First-principles data

Calculations on Na3Cr2VO6 in C2/m with r2SCAN+U yield an average electron effective mass of 3.40 m0.

Calculations on KLi3Pa2Se6 in C2/m with r2SCAN+rVV10 yield an average electron effective mass of 13.00 m0.

With r2SCAN+U, we obtain for K2UI4Br2 in C2/m an average electron effective mass of 20.00 m0.

Calculations on Cs3Ag2O4 in Cmcm with DFT-r2SCAN yield an average electron effective mass of 23.00 m0.

With r2SCAN+U+rVV10, we obtain for KPbMnBr5 in C2/c an average electron effective mass of 2.80 m0.

Calculations on CsZnVP6O18 in P1 with r2SCAN+U yield an average electron effective mass of 31.00 m0.

With DFT-r2SCAN, we obtain for La6N3S4Br in Pnma an average electron effective mass of 1.90 m0.

Calculations on Ca2CeWO6 in R-3 with r2SCAN+U yield an average electron effective mass of 2.20 m0.

Calculations on sodium metaantimonite in C2/c with DFT-r2SCAN yield an average electron effective mass of 0.42 m0.

Calculations on SiBCNH3Cl5 in P21/m with r2SCAN+rVV10 yield an average electron effective mass of 3.60 m0.

With DFT-r2SCAN, we obtain for SrCl2F2 in C2/m an average electron effective mass of 2.50 m0.

With DFT-r2SCAN, we obtain for TlHP2O7 in P21/c an average electron effective mass of 0.57 m0.

Calculations on NaCuSnS3 in P21/m with DFT-r2SCAN yield an average electron effective mass of 0.59 m0.

Calculations on Ca8As5I in I-4 with r2SCAN+rVV10 yield an average electron effective mass of 1.80 m0.

Calculations on Gd2Ge2O7 in P-1 with DFT-r2SCAN yield an average electron effective mass of 0.54 m0.

Calculations on C6H14F2MoN2O4 in C2/c with r2SCAN+rVV10 yield an average electron effective mass of 26.00 m0.

With r2SCAN+rVV10, we obtain for Sr2AgBr5 in C2/c an average electron effective mass of 0.36 m0.

Calculations on NaSmCoWO6 in P21 with r2SCAN+U yield an average electron effective mass of 8.40 m0.

With r2SCAN+rVV10, we obtain for LiCmPo2 in R-3m an average electron effective mass of 0.45 m0.

With DFT-r2SCAN, we obtain for Rb2Na2SiO4 in Pbca an average electron effective mass of 0.48 m0.

With DFT-r2SCAN, we obtain for SrCuScTe2S in Cmcm an average electron effective mass of 0.52 m0.

Calculations on CaCe2Se2F4 in I4/mmm with DFT-r2SCAN yield an average electron effective mass of 0.81 m0.

Calculations on BaAsO2Cl in Cmcm with DFT-r2SCAN yield an average electron effective mass of 1.00 m0.

With r2SCAN+rVV10, we obtain for RbAs4O6F in P6/mmm an average electron effective mass of 1.60 m0.